Calculated properties

zinc-blende Si0.5Ge0.5, P_Ge-V_Si complex, an ordered alloy, charge -1, spin 1, about C3v symmetry, nucleus: Si with 4 Ge at 2.40 to 2.43 Å, 2.43 Å from the atom with the most spin, mean of 6 alike by HSE06 (remark: the ground state is unsure; the isotropic part lacks core polarization) => isotropic hyperfine constant a(²⁹Si) -16.8 MHz, anisotropic HF interaction constant b for ²⁹Si (defined by A∥ = a + 2b) -3.21 MHz
diamond cubic Si (Fd-3m), In on Si's site next to In on Si's site, charge -1, spin 1/2, about D3d symmetry, nucleus: Si with 4 Si at 2.34 to 2.36 Å, 7.55 Å from the atom with the most spin, mean of 6 alike by DD-PBE0 on HSE06 geometries (remark: the isotropic part lacks core polarization) => isotropic hyperfine constant a(²⁹Si) -4.04 MHz, anisotropic HF interaction constant b for ²⁹Si (defined by A∥ = a + 2b) -1.04 MHz
β-silicon nitride (P6_3/m), Pt_Si, charge +1, spin 1/2, about Cs symmetry, nucleus: Si with 4 N at 1.72 to 1.73 Å, 3.15 Å from the atom with the most spin, mean of 2 alike by DD-PBE0 on HSE06 geometries (remark: the isotropic part lacks core polarization) => isotropic hyperfine constant a(²⁹Si) -12.9 MHz, anisotropic HF interaction constant b for ²⁹Si (defined by A∥ = a + 2b) -1.62 MHz
α-quartz SiO2 (P3221), N on O's site next to interstitial F, charge +1, spin 1/2, about C1 symmetry, nucleus: Si with 3 O at 1.58 Å and 1 N at 1.84 Å, 1.84 Å from the atom with the most spin by PBEsol on HSE06 geometries (remark: the isotropic part lacks core polarization) => isotropic hyperfine constant a(²⁹Si) 21.6 MHz, anisotropic HF interaction constant b for ²⁹Si (defined by A∥ = a + 2b) 0.15 MHz
4H-SiC (P63mc), Si on C's site, 4H polytype, charge +1, spin 1/2, on the quasi-cubic site of C, about C1 symmetry, nucleus: Si with 4 C at 1.88 to 1.91 Å, 4.8 Å from the atom with the most spin by r²SCAN on HSE06 geometries (remark: rough, as it's sensitive to the k-mesh; the isotropic part lacks core polarization) => isotropic hyperfine constant a(²⁹Si) 6.51 MHz, anisotropic HF interaction constant b for ²⁹Si (defined by A∥ = a + 2b) -3.78 MHz
sinoite (disilicon dinitride oxide), N_O-H_i complex, charge +1, spin 1/2, about Cs symmetry, nucleus: Si with 1 O at 1.62 Å and 3 N at 1.72 to 1.73 Å, 3.84 Å from the atom with the most spin, mean of 2 alike by HSE06 (remark: the isotropic part lacks core polarization) => isotropic hyperfine constant a(²⁹Si) 2.16 MHz, anisotropic HF interaction constant b for ²⁹Si (defined by A∥ = a + 2b) -0.25 MHz